Simulation summary

Task: estimate the GGA-PBEsol result for the band of the Ge-Cl stretch of Cl bonded to Ge (one mode per cell) at the reacting site before the step GeH4(g) + Cl* → GeH3* + HCl(g) (at a surface Ge atom next to Si) on Cl-covered Si(001)-2×1 (2.4 nm² cell).
Answer: harmonic wavenumber 392 1/cm